Calculated properties

Ge7 Si5 Sn2 (space group Imm2), neutral Si on the Sn site, 28-atom simulation cell by DFT-r2SCAN -> calculated widest gap in the density of states around E_F 0.558 eV, calculated electronic gap between occupied and empty levels 0.558 eV
Ge1 Ni1, (100)-oriented film, approximately 8 Å thick, with Si on the outermost Ge sites by DFT-r2SCAN -> workfunction 4.87 eV
SbVSe4 (space group P-6m2), Cl substituting for Se (next to 3 Sb), 6.25% Cl by PBE+D3(BJ) -> lattice parameter a 3.478 Å, unit-cell parameter c 12.79 Å, ⟨d⟩ from the doped site to its 3 NNs 2.886 Å, relative change in mean atomic volume 0.214 %
L10 NiPd(110) surface (space group P4/mmm), film 3.8 angstroms in thickness by DFT-PBE (remark: doubtful: it includes the strain energy of another functional's geometry) -> γ_surf 1.69 J m⁻²
Sb2 Se3 (space group Pnma), two-dimensional (2D) nanosheet, 1 monolayer by DFT (LDA) (remark: doubtful) -> CBM effective mass 0.14 m_0
ordered Si0.125Ge0.875 (space group P3m1), neutral Ge on the Si site, silicon-rich, 72 atoms/cell by DFT-PBE (remark: doubtful: it includes the strain energy of another functional's geometry) -> formation energy E_f -0.04 eV
Mg2 O3 Zn1(10-10) surface (space group P-3m1), film 5.2 angstroms in thickness by DFT-PBE -> electron affinity χ 4.36 eV
Cd1 Pb1 S1 Se1(11-20) surface (space group R3m), film 4.1 angstroms in thickness by DFT-PBE -> electron affinity χ 3.11 eV
galena (PbS) (space group Fm-3m), (001) surface, 18.0 Å film by DFT (LDA) -> electron affinity χ 3.81 eV; vs expt.: PbS (Fm-3m): electron affinity 4.6 eV (300 K)
InGaSSe (space group R3m), sheet, 2 layers by HSE06@PBE -> calculated band gap E_g 1.96 eV
Ag1 Al3 (space group P4/mmm), neutral interstitial Al, biaxially strained by -1% in the (001) plane, cell of 32 atoms by DFT-PBE -> maximum host-atom displacement 2.151 Å
Au1 P1 S4(100) surface (space group I-4), film 13.1 angstroms in thickness by DFT-PBE -> calculated direct gap E_g,dir 0.566 eV
Ni1 Pt15 (space group Im-3m) by DFT (LDA) -> density of states within about 0.4 eV of the Fermi energy 1.632 states/eV per atom
ordered Hf0.5Ti0.5Si2 (space group P2/c) by SevenNet-0 (machine-learned potential) (remark: without LO-TO splitting) -> maximum zone-center phonon frequency (no LO-TO splitting) 324 cm^-1
S1 Se2 Zn3(10-10) surface (space group P6_3mc), film 10.3 angstroms in thickness by HSEsol -> calculated direct gap E_g,dir 2.706 eV
Bi2 O2 Se1(101) surface (space group I4/mmm), film 3.7 angstroms in thickness by MACE-MPA-0 (machine-learned potential) -> γ_surf 0.33 J m⁻²
Na4RuPtSb4 (space group P-1) by DFT-PBE -> lattice parameter a 5.772 Å, lattice parameter b 6.331 Å, unit-cell parameter c 7.781 Å
ordered Sn0.5Ge0.5O (space group P4/nmm), neutral O vacancy defect (next to 4 Sn), 32-atom simulation cell by rev-vdW-DF2 -> average nearest-neighbor outward relaxation at the defect site -0.065 Å, maximum host-atom displacement 0.091 Å
Ag1 Li4 Na3 Se4 (space group P-43m) by DFT-PBE -> enthalpy of formation -0.99 eV per atom
S (space group P3_121), substitutional Sb atom, 1 out of 27 by PBE0@PBE (remark: doubtful) -> calculated widest gap in the density of states around E_F 2.326 eV; vs expt.: undoped S (Fddd): band gap 2.65 eV (direct)
ordered Ba0.5Sr0.5Zr0.5Ti0.5O3 (space group F-43m) by PBE+U -> θ_D from the mean sound velocity 580.5 K
C3 Ca1 Cd2 N6(010) surface (space group C2/m), film 5.3 angstroms in thickness by DFT-PBEsol -> γ_surf 0.49 J m⁻²
Nb2 O8 Ta1 W1(010) surface (space group Cmm2), film 10.5 angstroms in thickness by DFT-PBEsol -> nearest-neighbor distance averaged over all atoms 1.954 Å, extent of the slab's atomic coordinates along the surface normal 9.709 Å, closest atom–atom distance 1.860 Å
Ba1 C1 Cl1 N1 S1(010) surface (space group P2_1/m), film 11.4 angstroms in thickness by HSE06@PBE -> calculated band gap E_g 5.16 eV
B2 Nb1 Ti1(100) surface (space group Pmn2_1), film 6.2 angstroms in thickness by DFT-PBE -> workfunction 3.85 eV
Mo1 Re1 S4 (space group Cm) by PBE+D3(BJ) -> average volume per atom 17.0 Å³ per atom
ordered CdSe0.5Te0.5 (space group R3m), neutral Se on the Te site, 28-atom simulation cell by DFT-PBEsol -> average nearest-neighbor outward relaxation at the defect site -0.136 Å, maximum host-atom displacement 0.138 Å
wurtzite AlN (space group P63mc), (10-10) surface, 16.2 Å film by DFT-PBE -> valence band maximum below the vacuum level 5.64 eV; vs expt.: AlN (P63mc): ionisation energy 9.5 eV (air-exposed epitaxial film, unchanged after sputter and anneal, synchrotron ARUPS)
Ge2 S5 Sc2 (space group P-3m1), two-dimensional (2D) nanosheet, layer count 2 by DFT (LDA) -> calculated direct gap E_g,dir 0.905 eV
La1 Ni1 Si2(001) surface (space group Cmcm), film 8.2 angstroms in thickness by DFT-PBE -> density of states within about 0.2 eV of the Fermi energy 0.622 states/eV per atom
Hf1 N8 Si5 (space group I-4), neutral N vacancy defect (next to 2 Si), 28-atom simulation cell by TPSS -> total spin moment per cell 1 μ_B, largest single-site spin moment (m_max) 0.163 μ_B
Pd4 Y3 (space group R-3), Au-for-Pd substitution (site 2 of 3), 1 out of 16 by DFT-r2SCAN -> lattice parameter a 13.24 Å, unit-cell parameter c 5.725 Å, ⟨d⟩ from the doped site to its 8 NNs 2.979 Å, relative change in mean atomic volume 0.596 %